According to DD-PBE0 on HSE06 geometries, H_i-Si_Ga in zinc-blende GaAs (#216) (charge +1, spin 1/2, about C3v symmetry, nucleus: As with 4 Ga at 2.44 to 2.45 Å, 8.5 Å from the atom with the most spin, mean of 3 alike) (remark: this charge is never the stable one; the isotropic part lacks core polarization) has an A_iso(⁷⁵As) of 16.4 MHz and a ⁷⁵As dipolar hyperfine coupling A_dip (A∥ = A_iso + 2A_dip) of 2.50 MHz.